Calculated properties

Q: What does DFT-r2SCAN give for copper iron tin sulfide (I-42m)?
A: The θCW is -108 K.

Q: What does r²SCAN+rVV10 give for CsNd2CuSe4 (Cmcm)?
A: The average net Bader charge per Cs atom is 0.77 e, the average net Bader charge per Nd atom is 1.87 e, the average net Bader charge per Cu atom is 0.35 e and the average net Bader charge per Se atom is -1.22 e.

Q: What does DFT-r2SCAN give for C15H13Cl2NO2 (P-1)?
A: The Eg (r2SCAN, no SOC) is 3.25 eV.

Q: What does DFT-r2SCAN give for Co7Rh3 (C2/m)?
A: The Drude plasma energy ħΩ_p is 5.77 eV, the Fermi-surface rms average of vF is 4.43 ×10⁵ m/s, the resistivity–mean free path product (ρλ) is 8.06 ×10⁻¹⁶ Ω m², the plasma frequency along the direction where it is lowest is 5.48 eV, the ωp,max is 5.97 eV and the product of resistivity and electron mean free path along the most favourable axis is 6.95 ×10⁻¹⁶ Ω m².

Task: estimate the r²SCAN+rVV10 result for γ-ammonium silicofluoride.
Answer: Vzz at the Si nucleus 0.024 ×10²¹ V/m² and electric field gradient asymmetry η at the silicon nucleus 0.00

Task: estimate the r²SCAN+rVV10 result for Cs2RbAu3Bi2 (R-3m).
Answer: magnitude of e²qQ/h at the Rb site 6.53 MHz, highest Rb NQR frequency 3.26 MHz, Vzz at the Bi nucleus 7.38 ×10²¹ V/m², electric field gradient asymmetry η at the bismuth nucleus 0.00, magnitude of e²qQ/h at the Bi site 75.4 MHz and highest Bi NQR frequency 12.6 MHz

Q: What does DFT-r2SCAN give for Sc5Pt4Si6 (Immm)?
A: The average atomic basin volume of scandium from Bader analysis is 10.9 Å³, the average atomic basin volume of platinum from Bader analysis is 23.7 Å³ and the average atomic basin volume of silicon from Bader analysis is 16.5 Å³.

Task: estimate the DFT-r2SCAN result for TiTa3Mn4 (P4/mmm).
Answer: real part of the relative permittivity at 633 nm 20 and ε″(633 nm) 32